Simulation summary

- monoclinic Cu2ZrSe3 (C2/m, no. 12): r2SCAN avg. NN distance at the Zr site (9 neighbors) 2.800 angstrom